Simulation summary

aqueous oxidation of the Ge-H bond of GeH3-H by peracetic acid with HF, concerted oxidation pathway, 3 extra explicit waters, 1 mol L⁻¹ pre-associated etchant by r2SCAN-D4/SMD//B3LYP-D4 (remark: this method missed its lab check) → Gibbs energy of the reactant complex relative to the separated reactants (25 °C) 22.6 kJ/mol, Gibbs energy of the transition state relative to the separated reactants (Ge-O forms, H-O forms, Ge-H breaks, O-O breaks and H transfer, 25 °C) 70.3 kJ/mol, Gibbs energy of the product complex relative to the separated reactants (25 °C) -347.5 kJ/mol
aqueous cleavage of the Si-N bond of SiCl(OH)2-NHSiH3 (a cluster model of nitride with leftover Cl) by F⁻ with NH4⁺, microsolvated by 3 additional H2O, c(preassociated etchant) = 1 mol/L, associative path by r2SCAN-D4/SMD//B3LYP-D4 (remark: this method missed its lab check) → Gibbs energy of the reactant complex relative to the separated reactants (25 °C) -0.1 kJ/mol, Gibbs energy of the first transition state relative to the separated reactants (Si-F forms, 25 °C) 27.9 kJ/mol, Gibbs energy of the first intermediate relative to the separated reactants (adduct, 25 °C) -10.1 kJ/mol, Gibbs energy of the second transition state relative to the separated reactants (H transfer, 25 °C) 38.0 kJ/mol, Gibbs energy of the second intermediate relative to the separated reactants (adduct, 25 °C) 7.9 kJ/mol, Gibbs energy of the third transition state relative to the separated reactants (H transfer, 25 °C) 8.6 kJ/mol
the aqueous cleavage of the Si-C bond of Si(OH)-CH2 at a corner of the cage Si4(CH2)6, whose other corners bear H (a cluster model of SiC) by OH⁻, 3 further explicit waters, etchant at 1 mol/L, associative path by r2SCAN-D4/SMD//B3LYP-D4 (remark: this method missed its lab check) → Gibbs energy of the reactant complex relative to the separated reactants (25 °C) -4.4 kJ/mol, Gibbs energy of the first transition state relative to the separated reactants (Si-O forms, 25 °C) 86.8 kJ/mol, Gibbs energy of the intermediate relative to the separated reactants (adduct, 25 °C) 79.5 kJ/mol, Gibbs energy of the second transition state relative to the separated reactants (Si-C breaks and H transfer, 25 °C) 125.6 kJ/mol, Gibbs energy of the product complex relative to the separated reactants (25 °C) -73.5 kJ/mol
combined attack of HF(aq) and H3O⁺(aq) that cleaves the Si–N bond in silicon nitride modeled as the cluster SiF3-NHSiF3, microsolvated by 3 additional H2O, c(preassociated etchant) = 1 mol/L, associative path by ωB97M-V/SMD//B3LYP-D4 (remark: this method missed its lab check) → Gibbs energy of the reactant complex relative to the separated reactants (25 °C) 28.8 kJ/mol, Gibbs energy of the first intermediate relative to the separated reactants (adduct, 25 °C) 6.9 kJ/mol, Gibbs energy of the second transition state relative to the separated reactants (H transfer, 25 °C) 23.0 kJ/mol, Gibbs energy of the second intermediate relative to the separated reactants (adduct, 25 °C) -3.4 kJ/mol, Gibbs energy of the third transition state relative to the separated reactants (Si-N breaks, 25 °C) 1.8 kJ/mol
HF-induced splitting of SiH(GeH3)2-OH (SiGe model cluster) at its Si–O bond with H3O⁺ as co-reactant under aqueous conditions, microsolvated by 3 additional H2O, c(preassociated etchant) = 1 mol/L, associative path by ωB97M-V/C-PCM//B3LYP-D4 (remark: this method missed its lab check) → Gibbs energy of the reactant complex relative to the separated reactants (25 °C) 27.5 kJ/mol, Gibbs energy of the first transition state relative to the separated reactants (Si-F forms and 3 H transfers, 25 °C) 47.5 kJ/mol, Gibbs energy of the intermediate relative to the separated reactants (adduct, 25 °C) 21.4 kJ/mol, Gibbs energy of the product complex relative to the separated reactants (25 °C) 6.8 kJ/mol
aqueous cleavage of the Ge-Si bond of Ge(OH)-Si at a corner of a ten-atom cage cut from silicon and capped with H, as on a (111) face, with Si elsewhere (a cluster model of SiGe) by HF2⁻, direct reaction in 1 M etchant without forming an adduct, 3 extra explicit solvent waters by r2SCAN-D4/SMD//B3LYP-D4 (remark: this method missed its lab check) → Gibbs energy of the reactant complex relative to the separated reactants (25 °C) 15.3 kJ/mol, Gibbs energy of the transition state relative to the separated reactants (Ge-F forms, Ge-Si breaks and 2 H transfers, 25 °C) 134.5 kJ/mol, Gibbs energy of the product complex relative to the separated reactants (25 °C) 23.3 kJ/mol
breaking of the Hf–O bond of cluster Hf(OH)3–OZr(OH)3 (model of doped or mixed HfO2) by HF with H3O⁺ in water, 3 extra explicit H2O, [preassociated etchant] = 1 M, via initial coordination of the entering group to the metal by r2SCAN-D4/SMD//B3LYP-D4 (remark: this method missed its lab check; includes the metal's uptake of water; the metal may hold too few waters; forms with a further bridge, which can be much lower, were left out) → Gibbs energy of the reactant complex relative to the separated reactants (25 °C) -141.6 kJ/mol, Gibbs energy of the second transition state relative to the separated reactants (2 H transfers, 25 °C) -141.4 kJ/mol
the aqueous cleavage of the Si-O bond of Si(OSiH3)(OH)F-OSiH3 (a cluster model of SiO2) by HO2⁻ (keeping its O-O bond), 3 further explicit waters, etchant at 1 mol/L, associative path by LC-ωPBE-D3(BJ)/SMD//B3LYP-D4 (remark: this method missed its lab check) → Gibbs energy of the reactant complex relative to the separated reactants (25 °C) -26.6 kJ/mol, Gibbs energy of the first transition state relative to the separated reactants (Si-O forms, 25 °C) 14.7 kJ/mol, Gibbs energy of the intermediate relative to the separated reactants (adduct, 25 °C) -19.1 kJ/mol, Gibbs energy of the second transition state relative to the separated reactants (Si-O breaks, 25 °C) 43.7 kJ/mol, Gibbs energy of the product complex relative to the separated reactants (25 °C) 8.5 kJ/mol
the aqueous cleavage of the Ga-O bond of Ga(OH)F(H2O)-OGa(OH)2(H2O) (a cluster model of Ga2O3) by HCl, 3 further explicit waters, etchant at 1 mol/L, its parts already together, a path on which the metal first binds the new group by ωB97M-V/SMD//B3LYP-D4 (remark: this method missed its lab check; includes the metal's uptake of water; the metal may hold too few waters; forms with a further bridge, which can be much lower, were left out) → Gibbs energy of the reactant complex relative to the separated reactants (25 °C) -60.8 kJ/mol, Gibbs energy of the first transition state relative to the separated reactants (Ga-Cl forms, 25 °C) -28.1 kJ/mol, Gibbs energy of the intermediate relative to the separated reactants (with the bond whole and a new group other than water on the metal, 25 °C) -62.4 kJ/mol, Gibbs energy of the second transition state relative to the separated reactants (Ga-O breaks, 25 °C) -20.0 kJ/mol, Gibbs energy of the product complex relative to the separated reactants (25 °C) -41.7 kJ/mol
Ge–O bond-breaking reaction in aqueous HF2⁻ etching of SiGe oxide, modeled by the Ge(OH)3-OSiH3 cluster, without additional explicit water molecules, etchant 1 mol L⁻¹, associative route by PBE0-D3(BJ)/SMD//B3LYP-D4 (remark: this method missed its lab check; with so few waters the separated reactants lie too high, so the etchant seems too reactive) → Gibbs energy of the reactant complex relative to the separated reactants (25 °C) -4.9 kJ/mol, Gibbs energy of the first transition state relative to the separated reactants (Ge-F forms, 25 °C) 8.0 kJ/mol, Gibbs energy of the intermediate relative to the separated reactants (adduct, 25 °C) 0.3 kJ/mol, Gibbs energy of the second transition state relative to the separated reactants (Ge-O breaks and H transfer, 25 °C) 26.0 kJ/mol, Gibbs energy of the product complex relative to the separated reactants (25 °C) -17.8 kJ/mol
aqueous etch step in which OH⁻ breaks the Si-N bond of SiF2-NH in silicon nitride modeled as the ring cluster SiF2NH(SiH2NH), 3 extra explicit H2O, [etchant] = 1 M, associative pathway by ωB97M-V/SMD//B3LYP-D4 (remark: this method missed its lab check) → Gibbs energy of the reactant complex relative to the separated reactants (25 °C) 36.6 kJ/mol, Gibbs energy of the first transition state relative to the separated reactants (Si-O forms and H transfer, 25 °C) 36.7 kJ/mol, Gibbs energy of the intermediate relative to the separated reactants (adduct, 25 °C) -52.9 kJ/mol, Gibbs energy of the second transition state relative to the separated reactants (Si-N breaks and 2 H transfers, 25 °C) -46.2 kJ/mol, Gibbs energy of the product complex relative to the separated reactants (25 °C) -157.9 kJ/mol
oxidation of the Si-C linkage of SiF3-CH2SiH3 (a SiC or SiCO cluster model) by H2SO5 in aqueous solution, 3 additional explicit water molecules, 1 M preassociated etchant, stepwise oxidation by r2SCAN-D4/SMD//B3LYP-D4 (remark: this method missed its lab check) → Gibbs energy of the reactant complex relative to the separated reactants (25 °C) 25.2 kJ/mol, Gibbs energy of the intermediate relative to the separated reactants (adduct, 25 °C) 58.7 kJ/mol, Gibbs energy of the second transition state relative to the separated reactants (C-O forms, Si-C breaks, O-O breaks and H transfer, 25 °C) 86.3 kJ/mol, Gibbs energy of the product complex relative to the separated reactants (25 °C) -277.8 kJ/mol